First-principles data

V₂O₅ (space group P1) by r²SCAN+rVV10 => bulk over shear modulus 1.92, longitudinal sound speed 4.75 km/s, transverse sound speed 2.63 km/s, mean sound speed 2.93 km/s, Debye temperature 370 K, minimum lattice thermal conductivity 1.0 W/(m K)
Sc2SiO4(CO3) (space group P-1) by r²SCAN => bulk over shear modulus 2.07, longitudinal sound speed 8.32 km/s, transverse sound speed 4.51 km/s, mean sound speed 5.04 km/s, Debye temperature 694 K, minimum lattice thermal conductivity 2.1 W/(m K)
Cs₂PtF₆ (space group P-3m1) by r²SCAN => bulk over shear modulus 2.11, longitudinal sound speed 2.67 km/s, transverse sound speed 1.44 km/s, mean sound speed 1.61 km/s, Debye temperature 180 K, minimum lattice thermal conductivity 0.44 W/(m K)
V6AuGa (space group Pm-3) by r²SCAN (remark: metallic, and in good metals electrons carry most of the heat) => bulk over shear modulus 1.86, longitudinal sound speed 5.51 km/s, transverse sound speed 3.08 km/s, mean sound speed 3.43 km/s, Debye temperature 422 K, minimum lattice thermal conductivity 1.1 W/(m K)